Computed values

| crystal | case | method | remark | energy change on reactive adsorption of the gas-phase molecule (negative if exothermic) [eV] |
|---|---|---|---|---|
| CO on α-cristobalite SiO2 (101) with 4.9 CH3 groups bonded to Si per square nanometre | coverage 0.61 per nm², reacted: C2H3O (with CH3 from the surface, on Si) | ωB97M-V//r²SCAN+rVV10 | not checked against measurements; other products may be lower | 0.16 |
| C2H2 adsorbed on H-terminated Si(100)-(2×1) with one H per dimer atom | coverage 0.85 per nm², reacted: 2 of its C on 1 Si, inserted into a surface bond, and in the surface 1 Si-Si bond opened | RPBE-D3//r²SCAN+rVV10 | not checked against measurements; other products may be lower | -1.92 |
| F2 adsorbed on H-terminated 4H-SiC(0001), with one H on each top Si atom | coverage 1.02 per nm², reacted: split into F (on Si) and HF (with H from the surface, unbound), 1 F-F bond opened | r²SCAN+rVV10 | not checked against measurements; other products may be lower | -7.27 |
| O3/TiN(111) (Ti-terminated, clean) | coverage 1.08 per nm², reacted: split into 3 × O (on Ti), 2 O-O bonds opened | r²SCAN+rVV10 | this method missed its lab check; may include a change of the slab's magnetic state; the slab's magnetism is unchecked; the slab's magnetism is probably much exaggerated | -19.10 |
| GaMe3 adsorbed on bare InP(110) | coverage 0.68 per nm², reacted: split into GaC2H6 (on P) and CH3 (on In), 1 Ga-C bond opened | rev-vdW-DF2//r²SCAN+rVV10 | the same calculation in r2SCAN+rVV10 missed its lab check; other products may be lower | -1.16 |
| SiH4 on Ta-ended bare θ-TaN(0001) | coverage 1.12 per nm², reacted: split into SiH3 (on Ta) and H (on Ta), 1 Si-H bond opened | rev-vdW-DF2 | the same calculation in r2SCAN+rVV10 missed its lab check; the surface is metastable, as it has a lower form; other products may be lower | -3.85 |
| MoOCl4 over Ir(111) partly covered by a (2×2) O adlayer of one-quarter monolayer in fcc threefold hollows | coverage 0.98 per nm², reacted: split into MoOCl3 (on Ir and O) and Cl (on Ir), 1 Mo-Cl bond opened | rev-vdW-DF2 | not checked against measurements; other products may be lower | -2.72 |
| CF2 adsorbed on amorphous HfO2 with 6.7 OH per nm² | coverage 0.84 per nm², reacted: CHF2 (with H from the surface, on Hf and O) | RPBE-D3//r²SCAN+rVV10 | not checked against measurements; one small patch, and a learned potential made the glass; other products may be lower | -2.57 |
| EtOH adsorbed on bare GaN(10-10) | coverage 1.01 per nm², reacted: split into C2H5O (on Ga) and H (on N), 1 O-H bond opened | ωB97M-V//r²SCAN+rVV10 | not checked against measurements; other products may be lower | -2.59 |
| HCl/monoclinic ZrO2(-111) adsorption system, bare surface | coverage 0.75 per nm², reacted: split into Cl (on Zr) and H (on O), 1 Cl-H bond opened | r²SCAN+rVV10 | not checked against measurements | -2.15 |
| F2 adsorbed on bare amorphous InGaZnO4 | coverage 0.86 per nm², reacted: split into F (on Ga and Zn) and F (on Zn), 1 F-F bond opened | r²SCAN+rVV10 | not checked against measurements; one small patch, and a learned potential made the glass; other products may be lower | -4.46 |
| CH2 adsorbed on the hydroxylated α-Al2O3 (0001) surface (15.3 bridging OH nm⁻²) | coverage 0.73 per nm², reacted: CH3 (with H from the surface, on O) | HSE06-D3//r²SCAN+rVV10 | not checked against measurements; other products may be lower | -3.99 |
| AlMeCl2 adsorbed on bare Co(0001) | coverage 1.19 per nm², reacted: split into AlCH3 (on Co) and 2 × Cl (on Co), 2 Al-Cl bonds opened | vdW-DF2 | the same calculation in r2SCAN+rVV10 missed its lab check; counts from the monomer, though the vapour can be largely dimers | -0.89 |
| BCl3 on an otherwise clean Ni(111) surface | coverage 1.20 per nm², reacted: split into BCl2 (on Ni) and Cl (on Ni), 1 B-Cl bond opened | r²SCAN+rVV10 | this method missed its lab check; other products may be lower | -2.27 |
| (benzene)(1,3-cyclohexadiene)ruthenium adsorbed on W(110), with half a layer of O in threefold hollows (2×1) | coverage 0.88 per nm², reacted: split into RuC6H8 (on O and W) and C6H6 (unbound), 6 Ru-C bonds opened | r²SCAN+rVV10 | not checked against measurements; other products may be lower | -2.47 |
| HfCp(NMe2)3 adsorbed on hydroxylated wurtzite ZnO(10-10), with 3.0 terminal OH, 3.0 bridging OH and 3.0 H2O per nm² | coverage 0.75 per nm², reacted: HfC11H24N3 (with H from the surface, on O) | HSE06-D3//r²SCAN+rVV10 | not checked against measurements; other products may be lower | -1.36 |
| W(CO)6 adsorbed on the (0001) face of β-Si3N4 carrying 6.0 × 10¹⁴ cm⁻² NH2 and 6.0 × 10¹⁴ cm⁻² NH | coverage 0.67 per nm², reacted: WC6H2NO6 (with NH2 from the surface, on Si) | ωB97M-V//r²SCAN+rVV10 | not checked against measurements; other products may be lower | -0.32 |
| adsorbed InCl3 on the clean (001) surface of C54-TiSi2 | coverage 0.64 per nm², reacted: split into In (on Si) and 3 × Cl (on Ti), 3 In-Cl bonds opened | rev-vdW-DF2 | not checked against measurements; the thin slab distorts; counts from the monomer, though the vapour can be largely dimers; the surface is metastable, as it has a lower form; other products may be lower | -5.19 |
| SiMe2Cl2 adsorbed on bare NiAl(110) | coverage 1.08 per nm², reacted: split into SiC2H6Cl (on Al and Ni) and Cl (on Al and Ni), 1 Si-Cl bond opened | r²SCAN+rVV10 | this method missed its lab check; other products may be lower | -1.19 |
| SiMe3Cl adsorbed on bare rutile SnO2(110) | coverage 0.78 per nm², reacted: split into SiC3H9 (on O) and Cl (on Sn), 1 Si-Cl bond opened | rev-vdW-DF2//r²SCAN+rVV10 | not checked against measurements; depends on the slab's thickness; other products may be lower | -2.27 |
| N adatom on clean rutile TiO2(110) | coverage 0.87 per nm², reacted: NO (with O from the surface, on Ti) | RPBE-D3//r²SCAN+rVV10 | not checked against measurements; depends on the slab's thickness; other products may be lower | -1.70 |
| CO adsorbed on Ge(100)-(2×1) with one OH and one H per dimer, all OH on the same side of the row | coverage 0.78 per nm², reacted: CHO2 (with OH from the surface, on Ge) | HSE06-D3//r²SCAN+rVV10 | not checked against measurements; other products may be lower | -1.15 |
| WF6 adsorption on fluorinated bixbyite In2O3(111), bridging F coverage 3.4 nm⁻² | coverage 0.56 per nm², reacted: split into WF5 (on In and O) and F (on In), 1 W-F bond opened | HSE06-D3//r²SCAN+rVV10 | not checked against measurements; other products may be lower | -2.11 |
| H2O adsorbed on bare bixbyite-structured Y2O3(111) | coverage 0.52 per nm², reacted: split into OH (on Y) and H (on O), 1 O-H bond opened | r²SCAN+rVV10 | other products may be lower | -2.46 |
| trisilylamine adsorbed on Si0.5Ge0.5(100)-(2×1), with one Cl on each dimer atom | coverage 0.82 per nm², reacted: split into Si3NH8Cl (with Cl from the surface, unbound) and H (on Ge), 1 Si-H bond opened | rev-vdW-DF2//r²SCAN+rVV10 | not checked against measurements; one random arrangement of the alloy; other products may be lower | -0.75 |
| atomic N adsorbed on AlN(0001), with NH2 on three in four of the top Al atoms and NH3 on the rest | coverage 1.00 per nm², reacted: N2H2 (with NH2 from the surface, on Al) | rev-vdW-DF2//r²SCAN+rVV10 | not checked against measurements; the slab has an unscreened polarization field; other products may be lower | -2.78 |
| N2O adsorbed on Ru(0001), with a quarter layer of O in hcp hollows (2×2) | coverage 0.99 per nm², reacted: split into N2 (on Ru) and O (on Ru), 1 N-O bond opened | rev-vdW-DF2 | not checked against measurements; other products may be lower | -3.60 |
| AlMe3 adsorbed on bare monoclinic WO3(001) | coverage 0.92 per nm², reacted: split into AlC2H6 (on O) and CH3 (on O), 1 Al-C bond opened | r²SCAN+rVV10 | not checked against measurements; electrons probably enter the slab's conduction band, so it's sensitive to the cell and method; counts from the monomer, though the vapour can be largely dimers; other products may be lower | -2.56 |
| SF6 on an otherwise clean Ta(110) surface | coverage 0.81 per nm², reacted: split into SF (on Ta) and 5 × F (on Ta), 5 S-F bonds opened | rev-vdW-DF2 | the same calculation in r2SCAN+rVV10 missed its lab check; other products may be lower | -15.52 |
| SiHMe3 adsorbed on bare β-Ga2O3(010) | coverage 0.73 per nm², reacted: split into SiC3H9 (on O) and H (on Ga), 1 Si-H bond opened | ωB97M-V//r²SCAN+rVV10 | not checked against measurements; the surface is metastable, as it has a lower form; other products may be lower | -3.15 |
| SiH3(NiPr2) on an otherwise clean Pt(111) surface | coverage 0.94 per nm², reacted: split into SiC6H14N (on Pt) and 3 × H (on Pt), 3 Si-H bonds opened | vdW-DF2 | the same calculation in r2SCAN+rVV10 missed its lab check; other products may be lower | -2.77 |
| MeSH adsorbed on bare RuAl(110) | coverage 1.00 per nm², reacted: split into CH3S (on Ru) and H (on Ru), 1 S-H bond opened | r²SCAN+rVV10 | this method missed its lab check; other products may be lower | -3.05 |